We ran r²SCAN on CuNb4Te2Se6 [P6_3mc] and found that its density ρ is 6.21 g/cm^3, its energy above the convex hull of competing phases is 27 meV per atom, its cohesive energy of the solid is 4.62 eV atom⁻¹ and its Fermi-level density of states is 0.18 per eV per atom. Experimentally, Ba(N3)2 (P21/m) has a density of 3.22 g/cm³. We ran r2SCAN+rVV10 on barium azide (Ba(N3)2) [P2_1/m] and found that its density ρ is 3.31 g/cm^3, its energy above the convex hull of competing phases is 59 meV per atom and its cohesive energy of the solid is 4.72 eV atom⁻¹. When Y4UPd15 [P4/mmm] is calculated with r²SCAN, the density ρ is 10.55 g/cm^3, the energy above the convex hull of competing phases is 4 meV per atom, the cohesive energy of the solid is 5.02 eV atom⁻¹ and the Fermi-level density of states is 0.33 per eV per atom. When Rh2Zr4Te13 [C2/m] is calculated with r2SCAN+rVV10, the density ρ is 6.59 g/cm^3, the energy above the convex hull of competing phases is 103 meV per atom, the cohesive energy of the solid is 4.31 eV atom⁻¹ and the Fermi-level density of states is 0.35 per eV per atom. When Fe3Ni2 [I4/mmm] is calculated with r²SCAN, the density ρ is 8.35 g/cm^3, the energy above the convex hull of competing phases is 16 meV per atom, the cohesive energy of the solid is 4.73 eV atom⁻¹ and the Fermi-level density of states is 0.68 per eV per atom. Experiment gives Ag2Cr2O7 (P-1) a density of 4.77 g/cm³. When silver dichromate (Ag2Cr2O7) [P-1] is calculated with r²SCAN, the density ρ is 4.91 g/cm^3, the energy above the convex hull of competing phases is -19 meV per atom and the cohesive energy of the solid is 4.34 eV atom⁻¹. When CePdCuSi2 [I-4m2] is calculated with r²SCAN, the density ρ is 7.11 g/cm^3, the energy above the convex hull of competing phases is 1 meV per atom, the cohesive energy of the solid is 5.04 eV atom⁻¹ and the Fermi-level density of states is 0.61 per eV per atom. When Mg2Zr2Ti [I4/mmm] is calculated with r²SCAN, the density ρ is 4.26 g/cm^3, the energy above the convex hull of competing phases is 6 meV per atom, the cohesive energy of the solid is 3.91 eV atom⁻¹ and the Fermi-level density of states is 0.59 per eV per atom. We ran r²SCAN on zinc silicon nitride (ZnSiN2) [Pmc2_1] and found that its density ρ is 4.92 g/cm^3, its energy above the convex hull of competing phases is 53 meV per atom and its cohesive energy of the solid is 4.84 eV atom⁻¹. When In2Ga4O9 [P-3c1] is calculated with r2SCAN+rVV10, the density ρ is 6.85 g/cm^3, the energy above the convex hull of competing phases is 44 meV per atom and the cohesive energy of the solid is 4.90 eV atom⁻¹. When MoAl15C8 [P3m1] is calculated with r²SCAN, the density ρ is 3.14 g/cm^3, the energy above the convex hull of competing phases is 277 meV per atom, the cohesive energy of the solid is 4.98 eV atom⁻¹ and the Fermi-level density of states is 0.16 per eV per atom. When AcHf2N3 [Immm] is calculated with r²SCAN, the density ρ is 11.68 g/cm^3, the energy above the convex hull of competing phases is -5 meV per atom, the cohesive energy of the solid is 6.82 eV atom⁻¹ and the Fermi-level density of states is 0.28 per eV per atom.